DFT results

Mo3Ru2Cu3 (P-4m2) was studied in DFT (r2SCAN), where its density equals 10.33 g/cm³, its mean distance to the nearest neighbour equals 2.657 Å, its lattice constant a equals 3.832 Å, its lattice constant c equals 7.449 Å and its mean distance from the Ru site to its 12 nearest neighbours equals 2.685 Å.

Within DFT (r2SCAN), Pd2B (C2/m) is found to have a mean distance from the Pd site to its first shell of neighbours of 2.631 Å.

Al8NP7 (P-4m2) (pressure: 6 GPa) was studied in DFT (PBEsol), where its lowest optical phonon at the zone centre (negative if imaginary) equals 107.4 cm⁻¹, its mean lattice thermal conductivity at 300 K equals 36.54 W/(m K), its lattice thermal conductivity across the c axis at 300 K equals 37.84 W/(m K), its lattice thermal conductivity along the c axis at 300 K equals 33.93 W/(m K) and its mean lattice thermal conductivity at 300 K with a single isotope of each element equals 36.54 W/(m K).

Within HISS+SOC, TaWSi2C4 (P3m1) is found to have a density of states within about 0.2 eV of the Fermi level of 0.273 states/eV per atom.

Within SevenNet-l3i5 (machine-learned potential), Ni3RhZr8 (P422) is found to have a volume of 19 Å³/atom.

Within TM, TiPtS2Se2 (P3m1) (uniaxial ε_[1-100] = -3%, ε⊥ = 0) is found to have a calculated band gap of 0.0 eV.

FeCoNi2 (P4/mmm) (+1% biaxial strain in the (001) plane) was studied in OFR2, where its density of states within about 0.2 eV of the Fermi level equals 0.570 states/eV per atom, its mean Fermi velocity equals 3.923 10⁵ m/s, its spin polarisation near the Fermi level equals -47.44 %, its largest spin moment on one atom equals 2.807 μB, its energy relative to the unstrained cell equals 2.040 meV/atom and its mean in-plane stress, positive in tension equals 3.321 GPa.

ZrSe2 (P21/m) was studied in GFN1-xTB (tight binding) (remark: doubtful: it relaxed to a cell whose proportions differ from the given one's by over 8%), where its volume equals 23 Å³/atom.